DFT results

Formula	Case	Method	Distance H···O (to the nearest acceptor that the defect's H faces) [Å]	Bond length N-H (at the defect) [Å]
rhombohedral LaAlO$_{3}$	N–H defect pair (N$_\text{O}$–H$_\text{i}$), q = 0, point group C1	PBEsol at r2SCAN's lattice	1.998	1.024